- zinc-blende ZnS, Au at an interstitial site: HSE06 (remark: a lower state may be missing; this method missed its lab check) q_max (stable charge states) 1 e, lowest stable charge state -1 e
- B-diniobium pentoxide [C2/c], Zn dopant on a Nb site: r²SCAN with HSE06 band edges (remark: a further charge may be stable) q_max (stable charge states) 3 e, lowest stable charge state -3 e
- monoclinic diarsenic triselenide [P21/c], Co dopant on an As site, on the 4e site with 3 Se neighbours at a mean 2.42 Å: HSE06 (remark: a charge may not be stable; a further charge may be stable; this method missed its lab check) q_max (stable charge states) 2 e
- alpha-tellurium(IV) oxide [P41212], Ca dopant on a Te site: r²SCAN with HSE06 band edges (remark: a further charge may be stable) q_max (stable charge states) 0.00 e, lowest stable charge state -2 e
- Mg3CdTe4 [P-43m], Fe dopant on a Cd site, an ordered alloy: r²SCAN+rVV10 with HSE06 band edges (remark: this method missed its lab check) q_max (stable charge states) 1 e, lowest stable charge state -1 e
- rhombohedral dibismuth tritelluride, Mn dopant on a Bi site: HSE06 (remark: a further charge may be stable; this method missed its lab check) q_max (stable charge states) 0.00 e, lowest stable charge state -1 e
- Ge4Se3S [P-1], Bi dopant on a S site, an ordered alloy: DD-RSH-CAM (remark: a charge may not be stable; a further charge may be stable; this method missed its lab check) q_max (stable charge states) 1 e
- hafnium zirconate [P-1], Co dopant on a Zr site, an ordered alloy: r²SCAN with HSE06 band edges (remark: this method missed its lab check) q_max (stable charge states) 1 e
- MgZnO2 [Pmc21], Li on Zn's site, an ordered alloy: HSE06 (remark: a lower state may be missing; a further charge may be stable; not checked against measurements) q_max (stable charge states) 1 e, lowest stable charge state -1 e
- antimonselite (diantimony triselenide), Br dopant on a Se site, on the 4c site with 3 Sb neighbours at a mean 2.76 Å: HSE06 (remark: a lower state may be missing; this method missed its lab check) q_max (stable charge states) 1 e, lowest stable charge state -1 e
- rhombohedral lanthanum aluminium oxide, W at an interstitial site: HSE06 (remark: a lower state may be missing; the guest may have taken a host atom's site; this method missed its lab check) q_max (stable charge states) 6 e
- Al4Sb3As [P-43m], interstitial P, an ordered alloy: HSE06 (remark: a lower state may be missing; the guest may have taken a host atom's site; a charge may not be stable; a further charge may be stable; this method missed its lab check) q_max (stable charge states) 3 e
- InAlP2 [P-4m2], Ni dopant on an Al site: DD-RSH-CAM (remark: this method missed its lab check) q_max (stable charge states) 0.00 e, lowest stable charge state -1 e
- InAl7N8 [Cm], B dopant on a N site, an ordered alloy, on the 2a site with 4 Al neighbours at a mean 1.94 Å: DD-RSH-CAM q_max (stable charge states) 6 e
- GaAl7N8 [Cm], Re dopant on an Al site, an ordered alloy, on the 4b site with 4 N neighbours at a mean 1.89 Å: HSE06 (remark: a charge may not be stable) q_max (stable charge states) 4 e
- alpha-beryllium monoxide, Ir dopant on a Be site: DD-RSH-CAM (remark: a further charge may be stable) q_max (stable charge states) 3 e, lowest stable charge state -5 e
- cristobalite-like germanium(IV) selenide [I-42d], Ni dopant on a Ge site: HSE06 (remark: a charge may not be stable; a further charge may be stable; this method missed its lab check) q_max (stable charge states) 1 e
- normal spinel magnesium aluminium oxide, Ce dopant on a Mg site: HSE06 (remark: not checked against measurements) q_max (stable charge states) 2 e, lowest stable charge state 0.00 e
- luzonite Ga3AlAs4, Ge dopant on a Ga site, an ordered alloy: DD-RSH-CAM (remark: this method missed its lab check) q_max (stable charge states) 1 e
- ferroelectric LiNbO3 [R3c], B on Nb's site: DD-RSH-CAM (remark: the carriers may be the host's own; a charge may not be stable) q_max (stable charge states) 4 e
- Aurivillius-phase strontium bismuth tantalum oxide [Cmc21], Sc dopant on a Ta site: HSE06 (remark: a further charge may be stable) q_max (stable charge states) 2 e, lowest stable charge state -2 e
- rhombohedral dibismuth triselenide, As dopant on a Se site, on the 6c site with 3 Bi neighbours at a mean 2.85 Å: DD-RSH-CAM (remark: a further charge may be stable; a charge may not be stable; this method missed its lab check) q_max (stable charge states) 5 e, lowest stable charge state -1 e
- zinc-blende boron monophosphide, Bi dopant on a B site: HSE06 (remark: a further charge may be stable) q_max (stable charge states) 2 e, lowest stable charge state 0.00 e
- InAl3As4 [P-43m], Ba dopant on an In site, an ordered alloy: DD-RSH-CAM (remark: a charge may not be stable; this method missed its lab check) q_max (stable charge states) 2 e